Simulation summary

Formula & Space group & Case & Method & Remark & Result \\
\hline
clean Si(001)-2×1, with one P atom in the nearest like top site that isn't bonded to the site & - & reaction SiH4(g) → SiH3* + H* (dissociative adsorption) at the two atoms of one dimer (bare Si and bare Si), 2.36 nm² cell & HSE06-D3(BJ)//r2SCAN+rVV10 & not checked against measurements & adsorption energy before reaction, E(adsorbed) − E(separated) -0.45 eV; reaction energy relative to the separated reactants -2.39 eV \\
wurtzite GaN & P63mc & Fe on Ga's site, charge 0, spin 5/2, about C3v symmetry & DD-PBE0 on HSE06 geometries & - & sum of Fe atomic spin populations 4.07 electrons; sum of Ga atomic spin populations 0.12 electrons; sum of N atomic spin populations 0.81 electrons \\
bare Ru(0001) & - & iodoethane adsorbed, 1.01 nm² cell & r2SCAN+rVV10 & - & ΔE_ads for the molecularly adsorbed state (negative = stable) -1.62 eV \\
amorphous WO3 with 4.1 OH per nm² (a model of tungsten's native oxide) & - & reaction O-H* + HfCp(OMe)3 → O-Hf(C5H5)(OMe)2* + MeOH (HfCp(OMe)3 = (cyclopentadienyl)trimethoxohafnium), 1.46 nm² cell, gas at 10 Pa & transition-state theory on rev-vdW-DF2//r2SCAN+rVV10 & this method missed its lab check on sticking probabilities; a structure isn't fully relaxed; an upper limit; no saddle was found; one patch of a glass that a learned potential made; the adsorbed molecule has a nearly broken bond & log10 of the site-normalised net rate (s⁻¹) at 150 °C, parallel reactions not considered 4.1; log10 of the site-normalised net rate (s⁻¹) at 250 °C, parallel reactions not considered 4.1; log10 of the site-normalised net rate (s⁻¹) at 350 °C, parallel reactions not considered 4.1; log10 of the site-normalised net rate (s⁻¹) at 450 °C, parallel reactions not considered 4.0 \\